First-principles data

compound, space group, functional, remark, result
NbCoGa₂, P4/mmm, HSE06, without LO-TO splitting, maximum zone-center phonon frequency (no LO-TO splitting) 246 cm-1
SrAg₄Hg, P-6m2, LDA, -, DOS near EF (about ±0.4 eV) 0.366 states/eV per atom